{"formula": "hydroxylated α-Al2O3(0001) surface with 15.3 bridging OH groups per nm²", "case": "band of the skeletal bend at C bonded to O and Ru (mixed with the skeletal bend at Ru bonded to six C and O; the 2nd highest in wavenumber of 3 such; 2 modes per cell) at the reacting site after the step Ru(dmbd)(CO)3 → Ru(dmbd)(CO)2* + CO (dmbd = 2,3-dimethylbutadiene), 1.4 nm² cell", "xc": "rev-vdW-DF2", "remark": "such values missed their lab check in r2SCAN+rVV10; the product may have lower forms; less sure, as it couples to atoms that were held", "harmonic vibrational frequency (intensity-weighted average) [cm⁻¹]": 508}
{"formula": "hydroxylated α-cristobalite SiO2(101) (single silanols, 4.9 OH/nm²)", "case": "band of the O-H stretch of weakly hydrogen-bonded OH bonded to Si (the higher in wavenumber of 2 such; 2 modes per cell) at the reacting site before the step O-H* + HfCp(NMe2)3 → O-Hf(C5H5)(NMe2)2* + HNMe2, 1.6 nm² cell", "xc": "rev-vdW-DF2", "remark": "such values missed their lab check in r2SCAN+rVV10", "harmonic vibrational frequency (intensity-weighted average) [cm⁻¹]": 3623}
{"formula": "4H-SiC", "sg": "P63mc", "case": "Mg on Si's site next to Ti on Si's site, 4H polytype, charge -2, C1 symmetry, local vibrational mode: the 2nd highest of 5, mostly of atoms other than the defect's Mg, in a phonon gap", "xc": "DFT (r2SCAN)", "remark": "its lab check passed, but had no case like this", "ω_harm [cm⁻¹]": 706}
{"formula": "(2×1)-reconstructed Si(100) surface with each dimer capped by one NH2 and one H and all NH2 on the same side of the row", "case": "band of the scissor of NH2 bonded to Si (2 modes per cell) at the reacting site before the step N-H* + Hf(NEtMe)4 → N-Hf(NEtMe)3* + HNEtMe, 1.2 nm² cell", "xc": "rev-vdW-DF2", "harmonic vibrational frequency (intensity-weighted average) [cm⁻¹]": 1525}